First-principles data

With DFT-r2SCAN, we obtain for TiIn2Ge [P21/c] a formation energy per atom of -0.30 eV atom⁻¹.